[r2SCAN+rVV10] orthorhombic AgCu₂PS₄ (110)/cubic Mg₂Ge (111): work of separation = 0.72 J/m², shortest distance across = 2.40 Å, interface dipole = 0.83 eV